Calculated properties

Within r2SCAN+U, MgMn2O4 in Cc, monoclinic is found to have a magnetization M of 0.00 Bohr magnetons per atom. Experimentally, MgMn2O4 (phase not stated) has a saturation moment per atom of 0.029 μB (4.2 K, approximate).
Within r2SCAN+U, MgNiCo2O6 in P-1 is found to have a magnetization M of 0.00 Bohr magnetons per atom.
SrCaGa2Al2 in P-3m1, trigonal was studied in r²SCAN, where its magnetization M equals 0.02 Bohr magnetons per atom.
MnNi2Pd6 in C2/m, monoclinic was studied in r²SCAN, where its magnetization M equals 0.86 Bohr magnetons per atom.